Within DFT (PBEsol), Zn$_{3}$CdSeTe$_{3}$ (space group R3m, no. 160) is found to have a calculated maximum bandgap in the neighbourhood of the Fermi energy of 0.842 eV and a calculated E$_{gap}$ (HOMO-LUMO) of 0.842 eV.
Zn$_{3}$HgS$_{4}$ (space group Pm, no. 6) was studied in HSE06 hybrid DFT, where its calculated maximum bandgap in the neighbourhood of the Fermi energy equals 2.205 eV and its calculated E$_{gap}$ (HOMO-LUMO) equals 2.205 eV.
Within HISS, the I$_{\mathrm{Se}}$ defect (next to 2 Mn) in MnGdCsSe$_{3}$ (space group Cmcm, no. 63) (1 in 18) (remark: not the ground state) is found to have a calculated maximum bandgap in the neighbourhood of the Fermi energy of 2.184 eV, a M$_{tot}$ per cell of 71 Bohr magnetons and a max. atomic spin moment m$_{s}$ of 7.048 Bohr magnetons.
Within DD-RSH-CAM, the Ba$_{\mathrm{Sr}}$ defect in strontium stannate (space group Imma, no. 74) (12.5% Ba) is found to have a calculated maximum bandgap in the neighbourhood of the Fermi energy of 4.457 eV and a calculated E$_{gap}$ (HOMO-LUMO) of 4.457 eV. As measured, undoped SrSnO3 (Pnma) has a band gap of 4.16 eV.
Within HSE06 hybrid DFT, the Nb$_{\mathrm{Si}}$ defect in beta-silicon nitride (1 in 18) is found to have a calculated maximum bandgap in the neighbourhood of the Fermi energy of 2.055 eV, a calculated E$_{gap}$ (HOMO-LUMO) of 1.946 eV, a M$_{tot}$ per cell of 1 Bohr magnetons and a max. atomic spin moment m$_{s}$ of 0.703 Bohr magnetons. In experiments on undoped Si3N4 (amorphous), the band gap is 5.0 eV (298 K).
A neutral Hg interstitial in Cd5Hg3S4Se4 (space group R3m) (48-atom cell) was studied in B3LYP, where its calculated maximum bandgap in the neighbourhood of the Fermi energy equals 0.946 eV and its calculated E$_{gap}$ (HOMO-LUMO) equals 0.946 eV.
Within r2SCAN meta-GGA, MnLa$_{2}$BaS$_{5}$ (space group I4/mcm, no. 140) (remark: not the ground state) is found to have a calculated maximum bandgap in the neighbourhood of the Fermi energy of 0.948 eV and a calculated E$_{gap}$ (HOMO-LUMO) of 0.948 eV.
The Sn$_{\mathrm{Sb}}$ defect (10-fold site) in AuKRbSb (space group Amm2, no. 38) (1 in 8) was studied in HSE12 (remark: doubtful), where its calculated maximum bandgap in the neighbourhood of the Fermi energy equals 0.715 eV.